DFT results

## monoclinic AgAlGe$_{2}$O$_{6}$ (C2/c), Ga$_{\mathrm{Ge}}$
r²SCAN with HSE06 band edges results
remark: further charges may be stable
luminescence band width at 300 K for capture of an electron by the defect with charge 0: 0.65 eV